PET-MAD-S 1.6 (machine-learned potential) run on Ru7Ir5 (space group P3m1) finished: G_VRH = 147.9 GPa, VRH-averaged elastic modulus E = 374.1 GPa, elastic constant C11 = 487.6 GPa, elastic constant C12 = 151.2 GPa, elastic constant C13 = 144.7 GPa, elastic constant C33 = 530.2 GPa
BEEF-vdW run on InAl2P2As (space group I-4m2), (100) surface, 4.0 Å film finished: valence band maximum below the vacuum level = 5.76 eV
DFT (r2SCAN) run on NaCaClBr2 (space group Cmcm), (100) surface, 8.2 Å film finished: surface energy σ = 0.40 J m-2
MACE-MPA-0 (machine-learned potential) run on Ru5Sn7 (space group I4mm) finished: G_VRH = 56.15 GPa, VRH-averaged elastic modulus E = 147.1 GPa, elastic constant C11 = 208.5 GPa, elastic constant C12 = 121.3 GPa, elastic constant C13 = 85.28 GPa, elastic constant C33 = 173.1 GPa
vdW-DF2 run on Ba2Mg4Sn3Ge (space group C222) finished: DOS within ~0.4 eV of E_F = 0.294 states/eV per atom
DFT-PBEsol run on Sc4IrNi2 (space group R-3m), (0001) face, 21.5 Å thick finished: theoretical band gap E_g = 0.00 eV
DFT-PBEsol run on KGaH2 (space group Cmcm), (0 0 1) face, 18.0 Å thick finished: conduction band minimum below the vacuum level = 2.72 eV
DFT-PBEsol run on Sr2CaI6, neutral I vacancy (next to 3 Sr) in a sheet, 45-atom cell, from the pure elements finished: formation energy E_f = 3.63 eV